Simulation summary

Q: What does r²SCANh give for ordered AgGaSe1.5S0.5 in C2, no. 5?
A: The electronic dielectric constant is 6.67, the lowest optical phonon frequency at Γ is 26 cm-1 and the highest Γ-point phonon frequency including LO–TO splitting is 372 cm-1.

Q: What does HSE06 give for wurtzite aluminum nitride?
A: The lattice thermal conductivity along the most conductive direction at 300 K from the Boltzmann transport equation with HSE06 is 343.39 W m⁻¹ K⁻¹.

Q: What does r2SCAN give for LaZr9O20 in P1, no. 1?
A: The mass density is 5.97 g/cm3, the energy above the lowest-energy combination of other phases is 80 meV/atom and the atomization energy per atom is 7.34 eV atom⁻¹.

Q: What does r2SCAN give for MnGe2 in I4/mcm, no. 140?
A: The magnetic moment per atom is 0.00 Bohr magnetons per atom.

Task: estimate the HSE06 result for BaHgSnS4 in Ama2, no. 40.
Answer: E_f -1.00 eV atom⁻¹

Task: estimate the Boltzmann equation in r²SCAN result for monoclinic indium tantalate.
Answer: Wigner coherence term as a fraction of the total lattice thermal conductivity at 300 K (r2SCAN, Boltzmann transport) 2.60 %, lattice thermal conductivity anisotropy ratio κ_max/κ_min at 300 K (BTE, r2SCAN) 1.68, κ_lat along the lowest-conductivity axis (T = 300 K, BTE, r²SCAN) 9.54 W m⁻¹ K⁻¹, mean phonon Γ/ω (r2SCAN, 300 K) 1.4 % and isotropic average of the lattice thermal conductivity at 300 K at the r2SCAN level 12.76 W m⁻¹ K⁻¹

Task: estimate the r2SCAN result for Ti3C2N in Immm.
Answer: ρph(300 K) along the best-conducting direction (r2SCAN) 12.28 μΩ-cm, r2SCAN electrical resistivity anisotropy ratio (max/min) 1.17, phonon-limited resistivity at 77 K from the Ziman formula (r2SCAN) 0.57 μΩ-cm, temperature coefficient of the phonon-limited resistivity at 300 K in r2SCAN 0.518 % per K, electron transport lifetime τtr at 300 K (Drude model, r2SCAN) 12.7 fs and plasma energy ħω_p (r2SCAN) 5.40 eV

Q: What does MPB, on r²SCAN with the gap of HSE06 give for indium disilicate (In2Si2O7) in C2/m, no. 12?
A: The short-wavelength limit of anomalous group-velocity dispersion in a waveguide is 621 nm.

Task: estimate the r2SCAN result for orthorhombic lutetium tungstate.
Answer: modulus of elasticity in shear 20 GPa and modulus of elasticity 51 GPa

Task: estimate the r2SCAN result for the (10-1) surface of CsKTiO3 in C2/c, no. 15.
Answer: ionization potential (IP) 4.48 eV

Q: What does HSE06 give for BaIn2Sb4 in Pnma, no. 62?
A: The E_f is -0.46 eV atom⁻¹.

Task: estimate the HSEsol result for MgHg4Te5 in I-4m2.
Answer: atomic volume 33.8 A^3/atom

Q: What does r²SCAN+U give for rock salt manganese(II) oxide?
A: The bulk elastic modulus is 161 GPa.
In the lab, it shows a bulk modulus of 148 GPa (halite, static compression).

Task: estimate the r2SCAN result for MgSbO3 in R3, no. 146.
Answer: bulk elastic modulus 127 GPa

Task: estimate the HSE06 result for Mn3Ga2O8 in C2/m, no. 12.
Answer: phonon mean free path at which the normalized cumulative κL reaches 0.5 (BTE with HSE06, T = 300 K) 64.5 nm and relative contribution of four-phonon processes to the scattering of heat-carrying modes at 300 K, from the Boltzmann transport equation with HSE06 11.4 %

Q: What does r2SCAN give for Mg2Ni3Zn in R-3m?
A: The modulus of elasticity in shear is 53 GPa and the modulus of elasticity is 138 GPa.

Q: What does r²SCAN+rVV10 give for CsInI2 in R-3m, no. 166?
A: The modulus of elasticity in shear is 5 GPa and the modulus of elasticity is 14 GPa.

Q: What does r²SCAN's bands fitted to HSE06's (with spin-orbit coupling) give for ordered Mg0.5Hg0.5S in P-4m2, no. 115?
A: The E_CBM − E_VBM of the bands used (HSE06+SOC) is 2.08 eV.

Q: What does r2SCAN give for Sr3MoO6 in Cmc21?
A: The total (electronic + ionic) dielectric constant is 8.1.

Task: estimate the r2SCAN result for Zr3Tc2Pd in P4/mmm, no. 123.
Answer: calculated E_gap 0.00 eV

Task: estimate the HSE06 result for K3Cu3P2 in R-3m, no. 166.
Answer: calculated E_gap 2.09 eV

Q: What does r2SCAN give for Zn2HfO4 in C2/m, no. 12?
A: The maximum directional lattice thermal conductivity at 300 K from the Boltzmann transport equation with r2SCAN is 16.80 W m⁻¹ K⁻¹.

Task: estimate the r2SCAN result for Er2NiS in Cmcm, no. 63 (remark: 4f moments left out).
Answer: magnetic moment per atom 0.00 Bohr magnetons per atom

Task: estimate the HSE06+D3 result for ordered Hg0.8Zn0.2Se in R3m, no. 160.
Answer: calculated minimum direct energy gap 0.16 eV, mass density 7.79 g/cm3 and energy above the lowest-energy combination of other phases 20 meV/atom

Task: estimate the r2SCAN result for barium triselenide (BaSe3) in P-421m, no. 113.
Answer: modulus of elasticity in shear 20 GPa and modulus of elasticity 51 GPa

Task: estimate the r²SCAN with the coupling to phonons result for dicalcium nitride (Ca2N) in R-3m, no. 166.
Answer: γ (r2SCAN, with SOC correction if any) 2.05 mJ/(mol K²)

Task: estimate the r²SCAN+rVV10 result for La4Zn2O in I4/mmm, no. 139.
Answer: modulus of elasticity in shear 23 GPa and modulus of elasticity 61 GPa

Q: What does G0W0 with spin-orbit coupling give for Hf3MoN6 in Cmc21, no. 36?
A: The calculated E_gap is 2.47 eV.

Task: estimate the r2SCAN result for NdPd4As2 in P42/mnm, no. 136.
Answer: bulk elastic modulus 141 GPa

Task: estimate the r2SCAN result for ordered Ta0.2Nb0.8C in I4/m, no. 87.
Answer: modulus of elasticity in shear 216 GPa and modulus of elasticity 529 GPa

Task: estimate the r2SCAN result for BaZn2(BO3)2 in P212121, no. 19.
Answer: magnetic moment per atom 0.00 Bohr magnetons per atom

Task: estimate the r²SCAN+rVV10 result for TaSbO5 in C2/c, no. 15.
Answer: modulus of elasticity in shear 116 GPa and modulus of elasticity 298 GPa